DFT results

crystal  space group  case  functional  remark  result
otherwise H-passivated C(111) diamond surface  -  reaction H(g) + SiH2Cl* → SiH2* + HCl(g) (abstraction by a radical) at a surface C atom, adjacent C-H group, surface supercell of 0.88 nm²  ωB97M-V//r2SCAN+rVV10  r2SCAN+rVV10 missed its lab check on barriers  activation barrier (from the adsorbed state) 0.67 eV; transition-state energy (relative to the separated reactants) 0.70 eV; reverse barrier (from the adsorbed products) 0.72 eV; overall barrier (largest rise from any state to a later one, desorption included) 0.70 eV
In-Ga-O in the amorphous phase (In:Ga at. ratio 1:5)  -  In atom (bonded to 6 O; 3.63 Å from the defect) at interstitial H (charge -1; as H on metal; nearest metals Ga at 1.6 Å, Ga at 2.3 Å, Ga at 2.4 Å, Ga at 2.8 Å and Ga at 3.0 Å)  LAK on r2SCAN geometries  such values missed their lab check, which had only other elements; a learned potential made the glass; usually not the lowest form at this charge; the sign means little, as η is near 1  quadrupole coupling C_Q of ¹¹⁵In 156 MHz
Ge(001)-(2×1), bare except at the reaction site  -  reaction F* + H* → HF(g) (recombinative desorption) at facing atoms of two dimer rows (Ge-F and Ge-H), surface cell area 2.56 nm²  r2SCAN+rVV10  not checked against measurements  reaction energy (to the separated products) 1.32 eV; reaction energy (to the adsorbed products, before desorption) 1.00 eV; desorption energy of the gaseous product 0.32 eV
4H-silicon carbide  #186  aluminum substituting for silicon paired with hydrogen in an interstitial position (Al_Si–H_i), quasi-cubic Si site, spin moment 1 μB in charge state -1 and 0 μB in charge state -2  DD-r2SCAN  one charge is never the lowest (negative U); the pair isn't bound at some charges; such values missed their lab check  emission width at 0 K (electron capture at charge -1) 0.59 eV; emission width at 0 K (hole capture at charge -2) 0.48 eV